Computed values

With PBE+D3(BJ), we obtain for TaReSe4 [P-6m2, #187] (at p = 1.5 GPa) an average volume per atom of 20 Å^3/atom.